Crystal & System & Method & Remark & Result \\
\hline
slab model of the monoclinic ZrO$_2$ ($\bar{1}$11) surface (P21/c, free-standing, 6 cation layers) & Zr-site In doping at mid-thickness, 2 In and 1 vacant O site per 44 Å² of film, uncapped & one-shot HSE06 on r2SCAN+rVV10 orbitals and geometries & not checked against measurements & energy of solution per In ion, bixbyite In$_2$O$_3$ taken up, monoclinic ZrO$_2$ given off 0.981 eV per In \\
bond-breaking step CH$_3$CH$_2$OH* → CH$_3$CH$_2$O* + hydrogen adatom on ruthenium (0001) with a preadsorbed CH$_2$CHCH$_2$ density of 2.9 nm⁻² & in-plane cell area 1.02 nm² & harmonic transition-state theory on optB88-vdW//rev-vdW-DF2 & the same calculation in rev-vdW-DF2 missed its lab check on clean surfaces' barriers; any barrier to entering the layer is left out & base-10 logarithm of the reaction probability per incident gas molecule at 300 °C, if not blocked by the layer -0.5 \\
wurtzite BeO & Be vacancy, charge state -2 & PBEsol (partly with r2SCAN force constants) + T-matrix & not checked against measurements; the defect's scattering is probably a little low; a charged defect's resonance can depend on the cell's size; a lower structure may have been missed; this charge state may not be the stable one & first (lowest) phonon-scattering resonance frequency, from phase shifts, whether sharp or broad 9.2 THz \\
amorphous In-Ga-Zn oxide (In:Ga:Zn = 3:2:1) & O atom (bonded to 2 In and 2 Ga at 1.87 to 2.43 Å), defect-free, quenched sample 3 & HSE06 on r2SCAN geometries & such values missed their lab check; a learned potential made the glass & ¹⁷O quadrupole coupling C_Q (eQV_zz/h) 2.71 MHz \\